r2SCAN+D3(BJ) run on Ga12SbTe8Se3 (space group Cm, No. 8), near pair (remark: doubtful) finished: E(pair) − E(isolated defects) = -0.152 eV